Simulation summary

Crystal, System, Method, Remark, "Overall ESR hyperfine broadening from In, Ga and H nuclei (standard deviation σ) [mT]", "Standard deviation of the complete electron paramagnetic resonance line shape from hyperfine coupling to all indium, gallium and hydrogen nuclei but the single largest contributor [mT]", Spin PR (fraction of the ~170-atom supercell)
amorphous In-Ga-Zn oxide (In:Ga:Zn = 1:2:1), "O vacancy (charge +1; the missing O was bonded to 3 Ga; nearest metals Ga at 1.7 Å, Ga at 2.7 Å, Ga at 3.2 Å, Zn at 3.3 Å and Zn at 3.4 Å)", r²SCAN, not checked against measurements; a learned potential made the glass; this form is never the stable one in HSE06, 152.7, 11.1, 0.020